At the DFT (PBE) level, ordered InAs0.75P0.25 (No. 8) shows an energy of mixing from InP and InAs in the P63mc structure of 5.106 meV/atom.